Computed values

scheelite-type LuVO4 in I41/a by HISS => calculated max. energy gap near EF 4.899 eV, calculated energy gap between occupied and unoccupied states 4.899 eV [lab value: LuVO4 (I41/amd): band gap 3.8 eV (single crystal)]
Pd₂SeS₃ in P2₁, no. 4, (100) surface, 17.3 Å thick film by rev-vdW-DF2 (remark: doubtful: it includes the strain energy of another functional's geometry) => surface energy 0.70 J/m²
B2 RuAl in Pm-3m by rVV10 => electronic density of states near the Fermi level (within about 0.4 eV) 0.763 states/eV per atom
Sr2Pt3Zn6, (10-10) film, about 13 Å thick (on the ordered crystal's own axes) by HSE06 hybrid DFT => electronic density of states near the Fermi level (within about 0.2 eV) 0.357 states/eV per atom
TiNb₂Si₆ in C222, no. 21 by PET-OMat-S (machine-learned potential) => volume per atom 14.6 Å³ per atom
Ga₄SiO₈ in C2/m, no. 12, (001) surface, 15.1 Å thick film by HISS => electron affinity χ 4.57 eV
beta-InSe in P63/mmc, Mn substituting for In, 1 in 16 by r2SCAN+D3(BJ) => ΔE_sub 0.49 eV
Zr₂TaGe₆ in C222, no. 21 by PET-MAD-S 1.6 (machine-learned potential) => volume per atom 17.5 Å³ per atom
Ti₂Co₃Ga in P-3m1, no. 164, (10-10) surface, 7.1 Å thick film by r2SCAN+rVV10 (remark: doubtful) => electronic density of states near the Fermi level (within about 0.2 eV) 0.518 states/eV per atom, spin polarisation near the Fermi level 33.34 %, largest local spin magnetic moment μ_spin 1.553 Bohr magnetons
La2CuAl6Si4 in R-3m by PET-OMAD-S (machine-learned potential) (remark: without LO-TO splitting) => highest optical phonon frequency at Γ 386 cm-1
HfPd6Al in P4/mmm, neutral Pd vacancy (next to 2 Al, 2 Hf and 8 Pd), 32-atom cell, from the pure elements by r2SCAN meta-GGA => E_form 1.86 eV
PbSnSSe in Cm, (010) surface, 12.6 Å film by DFT-LDA => calculated Eg (direct) 1.174 eV